r²SCAN+rVV10 gives one Kr atom in a-SiO2 after densification (transition state at a single cell's bottleneck: centre to nearest atom of the empty glass 1.84 Å, ring composition 8 Si and 8 O, shortest guest–glass separation Kr···O 2.57 Å) (remark: the glass is a bond-switching model) a Bader charge of Kr of 0.02 e, a largest displacement of an atom of the glass of 0.78 Å and a strain energy of the glass of 1.11 eV.